compound  space group  system  method  result
Si2GeSn  P2/m, no. 10  -  DFT-r2SCAN  lattice parameter along the a axis 7.072 Å; unit-cell edge length b 4.074 Å; c-axis lattice parameter 7.114 Å; density ρ 4.254 g/cm^3; average nearest-neighbour interatomic distance 2.459 Å; conventional unit-cell parameter β 109.5 degrees
MnGdGe2O7  Cmme, no. 67  F replacing O (next to 2 Ge), 1 of 28 replaced  DFT-PBEsol  lattice parameter along the a axis 7.953 Å; unit-cell edge length b 13.24 Å; c-axis lattice parameter 4.829 Å; ⟨dNN⟩ (dopant site, 2-fold coordination) 2.016 Å; relative change in mean atomic volume 1.865 %